Simulation summary

[SCAN] HfNb2VN4 [P3m1, no. 156], neutral N-site vacancy (v_{N}) (next to 3 Hf and 3 Nb), 32-atom host supercell: DOS within ~0.4 eV of EF = 0.371 states/eV per atom
[PET-OMat-S (machine-learned potential)] V5Pd7 (100) [C2/m, no. 12], 4.1 Å thick: specific surface energy = 1.98 J/m2
[HSE06] Mg2HgZnSe4 [I-42m], (100) surface, 5.9 Å film: valence band maximum below the vacuum level = 6.29 eV
[BEEF-vdW] Sc3NbO [R-3m, no. 166]: DOS within ~0.4 eV of EF = 1.106 states/eV per atom
[PET-OMat-S (machine-learned potential)] VMo4GeSi2 [I4/mcm, no. 140]: bulk modulus K = 219 GPa
[HSE06] Fe7Pt3Ni2 [P2/m, no. 10], substitutional W on the Fe site (W_{Fe}) (site 4 of 5), 1 out of 14 (remark: doubtful: the cells may be in different spin or electronic states, so their differences needn't come from the stated change): substitution energy = 1.63 eV
[PBEsol] ScPtSn [P6_3mc, no. 186]: DOS within ~0.2 eV of EF = 0.717 states/eV per atom
[PBEsol] WC-type TaN, substitutional Cd on the Ta site (Cd_{Ta}), 1 out of 18: substitution energy = 5.37 eV